Computed values

crystal, space group, method, result
BaAuGa3, Cmcm, r²SCAN, Ga–Ga nearest-neighbor distance 2.66 Å; minimum Au–Ga interatomic distance 2.68 Å; minimum Ba–Ga interatomic distance 3.41 Å
C₂₂H₂₀CdN₆O₁₀, P1̄, r²SCAN+rVV10, minimum O–H interatomic distance 0.98 Å; minimum C–H interatomic distance 1.08 Å; minimum N–H interatomic distance 1.08 Å; minimum C–O interatomic distance 1.22 Å; minimum C–N interatomic distance 1.32 Å; C–C nearest-neighbor distance 1.35 Å
Mg₄ZnIn₇, P3̄m1, r²SCAN, minimum Zn–In interatomic distance 2.86 Å; minimum Mg–In interatomic distance 3.05 Å
RbScPuCl₆, P3̄1c, r²SCAN+rVV10, minimum Sc–Cl interatomic distance 2.52 Å; minimum Pu–Cl interatomic distance 2.81 Å; minimum Rb–Cl interatomic distance 3.22 Å